When the (10-10) surface plane of intermetallic Mg3Y2Cu (P63/mmc) (5.1 Å film) is calculated with r²SCAN, the surface energy γ is 0.98 J m-2. We ran r²SCAN+SOC on the (11-20) surface plane of intermetallic CaIrGaAl (R3m) (12.8 Å film) (remark: doubtful: it includes the strain energy of another functional's geometry) and found that its surface energy γ is 1.33 J m-2.